First-principles data

Within r²SCAN+rVV10, Rb3SiS3 (C2/m) is found to have an E_form of -1.34 eV per atom.
Within r²SCAN+rVV10, Li2MgSiSe4 (P-42c) is found to have an E_form of -1.09 eV per atom.